Li₈Th₃ZrTe₁₂ in C2, monoclinic by r2SCAN => bulk elastic modulus 28 GPa
Ti2Fe4GeSi in P4/mmm by r2SCAN => bulk elastic modulus 238 GPa
Ti7Pt8ZnSi8 in F-43m by r2SCAN => bulk elastic modulus 175 GPa
Mn₂Co₅Si₁₂ in P4/mmm, tetragonal by r2SCAN => bulk elastic modulus 208 GPa
Ni5Rh2O8 in P-1 by r²SCAN+U => bulk elastic modulus 186 GPa
Li₈Th₃HfTe₁₂ in C2, monoclinic by r2SCAN => bulk elastic modulus 28 GPa
Ni₆IrAl₆Si₂ in R3̄m, rhombohedral by r2SCAN => bulk elastic modulus 175 GPa
Cu₂HfI₆ in P2₁/c, monoclinic by r²SCAN+D4 => bulk elastic modulus 12 GPa
PbGa₃Te₃I₂ in P3m1, trigonal by r²SCAN+rVV10 => bulk elastic modulus 22 GPa
Sc3Ti2Pt3 in P63/mcm by r2SCAN => bulk elastic modulus 126 GPa
TaW₂Mo in C2/m, monoclinic by r2SCAN => bulk elastic modulus 278 GPa
Co₃PtN in Cmcm, orthorhombic by r2SCAN => bulk elastic modulus 181 GPa
ZnBePN₃ in Cc, monoclinic by r²SCAN+rVV10 => bulk elastic modulus 216 GPa
Ba₆Mg₂Sb₂Te₅ in R3̄m, rhombohedral by r²SCAN+rVV10 => bulk elastic modulus 35 GPa
Cs₁₈Br₁₉ in P1̄, triclinic by r²SCAN+rVV10 => bulk elastic modulus 17 GPa
BaB₄O₇ (barium tetraborate) in Pmn2₁, orthorhombic by r2SCAN => bulk elastic modulus 169 GPa
Zr₂TaC₂N in P3̄m1, trigonal by r2SCAN => bulk elastic modulus 274 GPa
Co5Ni2Pt5 in P4/mmm by r2SCAN => bulk elastic modulus 197 GPa
Ca₂As₂O₅ in Pnma, orthorhombic by r2SCAN => bulk elastic modulus 64 GPa
Mg2Sc2SbN5 in P-1 by r²SCAN+rVV10 => bulk elastic modulus 189 GPa
Ca4Ni11FeO16 in P1 by r²SCAN+U => bulk elastic modulus 172 GPa
Ca3CdO4 in P2/c by r2SCAN => bulk elastic modulus 123 GPa
Fr2ZnO2 in I4/mmm by r²SCAN+rVV10 => bulk elastic modulus 28 GPa
Ca₁₂Ga₈Al₃Si₁₂AsN₃₆ in P1, triclinic by r2SCAN => bulk elastic modulus 172 GPa